Simulation summary

| Formula | Symmetry | System | Functional | Remark | Result |
|---|---|---|---|---|---|
| NaCd3 | Fm-3m | (101) surface | r2SCAN+rVV10 | - | work function 2.89 eV |
| Zr<sub>5</sub>Si<sub>3</sub>B | P6<sub>3</sub>/mcm | (10-10)-oriented surface | DFT-r2SCAN | - | surface energy 1.79 J/m² |
| Pr2Cu2Sn3 | Cmcm | - | DFT-r2SCAN | - | shear modulus 49 GPa; Young's modulus 121 GPa |
| manganese diantimonide (MnSb<sub>2</sub>) | I4/mcm | - | DFT-PBEsol | - | largest spin polarisation along any direction of a current that phonons alone scatter 0.00 %; size of the mean spin polarisation of a current that phonons alone scatter 0.00 %; phonon-limited resistivity at 300 K along the best direction 61.97 μΩ cm |
| GaAl<sub>3</sub>O<sub>6</sub> | P-1 | - | DFT-HSE06 | - | lattice thermal conductivity in its best direction at 300 K by the Boltzmann equation in HSE06 24.16 W/(m K) |
| digallium tritelluride (Ga<sub>2</sub>Te<sub>3</sub>) | Cc | - | G0W0 with the Wannier-Mott model (from r2SCAN) | - | energy of the lowest direct exciton by G0W0 and the Bethe-Salpeter equation 1.78 eV |
| BaV<sub>13</sub>O<sub>18</sub> | P-1 | - | r2SCAN+U | - | largest atomic moment 1.87 μB; magnetisation 0.00 T; lead of parallel spins over the best other order -135 meV per magnetic atom |
| Na<sub>4</sub>CuO<sub>3</sub> | Cc | - | r2SCAN+U, at 300 K with vibrations | - | volume at 300 K with vibrations by r2SCAN+U 14.71 Å³ per atom |
| Ge<sub>2</sub>Te<sub>3</sub> | P-1 | - | DFT-r2SCAN | - | volume 37.3 Å³ per atom |
| monazite-type lanthanum orthoarsenate | - | - | DFT-HSE06 | - | lattice thermal conductivity along a at 300 K by the Boltzmann equation in HSE06 2.76 W/(m K); lattice thermal conductivity along b at 300 K by the Boltzmann equation in HSE06 2.32 W/(m K); lattice thermal conductivity along c at 300 K by the Boltzmann equation in HSE06 2.53 W/(m K); free path beyond which half of the heat is carried at 300 K by the Boltzmann equation in HSE06 12.1 nm; mean lattice thermal conductivity with one isotope of each element at 300 K by the Boltzmann equation in HSE06 2.45 W/(m K); share of the heat-carrying phonons' scattering that is by four-phonon collisions at 300 K by the Boltzmann equation in HSE06 10.2 % |
| Zr<sub>4</sub>CN<sub>3</sub> | R-3m | - | DFT-r2SCAN | - | shear modulus 167 GPa; Young's modulus 410 GPa |
| trirutile-type lithium hexafluoromolybdate(IV) | - | - | DFT-HSE06 | - | highest vibration at Γ, without the longitudinal shift, in HSE06 639 cm⁻¹ |
| Ta2Nb3Mo2 | R-3m | - | DFT-r2SCAN | - | density 11.46 g/cm³; energy above competing phases 11 meV/atom; cohesive energy 6.74 eV/atom; states at Fermi level 0.94 per eV per atom |
| galena (PbS) | Fm-3m | - | r2SCAN's bands fitted to HSE06's (with spin-orbit coupling) | - | band gap of the bands used, in HSE06 with spin-orbit coupling 0.36 eV |
| Y<sub>3</sub>AlS<sub>6</sub> | Cmc2<sub>1</sub> | - | strained cells' stresses (r2SCAN+rVV10) | - | longitudinal modulus, as AMSET was given it 117 GPa |
| Sr<sub>2</sub>Pd<sub>4</sub>As<sub>3</sub> | I-4m2 | - | anisotropic Eliashberg theory in PBEsol | - | superconducting temperature by anisotropic Eliashberg theory 0.4 K |
| Sc<sub>3</sub>Au | Cmcm | - | DFT-PBEsol | - | energy of formation -0.43 eV per atom |
| CaCu<sub>3</sub>Mn<sub>2</sub>Ru<sub>2</sub>O<sub>12</sub> | Pn-3 | - | DFT-r2SCAN | the magnetic order is undecided | largest atomic moment 2.75 μB; magnetisation 0.30 T; size of the spin polarisation at Fermi level 100 %; lead of parallel spins over the best other order -21 meV per magnetic atom |
| β-VTeO4 | P21/c | (110) surface | DFT-r2SCAN | - | surface energy 0.48 J/m² |
| Nb3Mo2Ru | Cmmm | - | DFT-r2SCAN | - | volume 16.4 Å³ per atom |
| strontium magnesium tantalate (Sr<sub>3</sub>MgTa<sub>2</sub>O<sub>9</sub>) | P-3m1 | - | r2SCAN with the gap of HSE06, with independent particles | - | highest principal refractive index at 633 nm 2.02 |
| KLiP<sub>2</sub>O<sub>6</sub> | C2/c | (001)-oriented surface | DFT-r2SCAN | - | surface energy 0.36 J/m² |
| Sr<sub>2</sub>BiVO<sub>6</sub> | Cmc2<sub>1</sub> | - | Meep, on r2SCAN with the gap of HSE06 | - | wire grid's extinction ratio at 248 nm 4.4 dB; wire grid's transmittance at 248 nm 86 % |
| Ni<sub>2</sub>FeSbO<sub>6</sub> | R3 | - | r2SCAN+U | - | energy of formation -1.51 eV per atom |